Simulation summary

zinc-blende MgSe in F-43m, +1.2% biaxial strain in the (001) plane
functional: DFT-PBEsol
energy relative to the unstrained cell: 0.840 meV/atom
mean in-plane stress, positive in tension: 0.456 GPa

NH₄At in Imm2, biaxially strained by +1% in the (001) plane
functional: N12
energy relative to the unstrained cell: 0.037 meV/atom
mean in-plane stress, positive in tension: 0.177 GPa

SrAg₂Ga in R3̄m, +1.6% uniaxial deformation along [11̄00]
functional: SevenNet-0 (machine-learned potential)
energy relative to the unstrained cell: 0.986 meV/atom
uniaxial stress, positive in tension: 0.775 GPa

In₃GaN₂As₂ in Cm, (010) in-plane biaxial strain of +1%, no out-of-plane cell relaxation
functional: DFT-PBEsol
energy relative to the unstrained cell: 2.538 meV/atom
mean in-plane stress, positive in tension: 2.023 GPa